Calculated properties

ωB97X-D3(BJ) run on pre-reaction complex of the gas-phase protolysis Ga(C2H5)(OH)2 + H2O → Ga(OH)3 + C2H6, spin singlet finished: distance between the Ga and C atoms whose bond is broken in the reaction = 1.95 Å, Mayer bond order of the reaction's scissile Ga–C bond = 1.03, distance between the H and O atoms whose bond is broken in the reaction = 0.97 Å, Mayer bond order of the reaction's scissile H–O bond = 0.94, r(Ga–O) for the bond made in the reaction = 2.16 Å, Mayer bond order of the Ga–O bond formed in the reaction = 0.36
ωB97X-D3(BJ) run on reactant adduct in the vapor-phase ligand-exchange step Ga(CH3)3 + SiCl(CH3)3 → Ga(CH3)2Cl + Si(CH3)4, spin singlet finished: distance between the Ga and C atoms whose bond is broken in the reaction = 1.98 Å, Mayer bond order of the reaction's scissile Ga–C bond = 1.02, distance between the Si and Cl atoms whose bond is broken in the reaction = 2.11 Å, Mayer bond order of the reaction's scissile Si–Cl bond = 0.96, r(Ga–Cl) for the bond made in the reaction = 2.73 Å, Mayer bond order of the Ga–Cl bond formed in the reaction = 0.18
ωB97X-D3(BJ) run on the gas-phase protolysis Ga(C2H5)3 + HBr → Ga(C2H5)2Br + C2H6 finished: bond length r(Ga–C) (reactant 1, reacting bond) = 1.98 Å, MBO of the reacting Ga–C bond in reactant 1 = 1.01, first reactant's Hirshfeld charge on gallium = 0.50 e, H–Br bond length (reacting bond, second reactant) = 1.42 Å, MBO of the reacting H–Br bond in reactant 2 = 0.99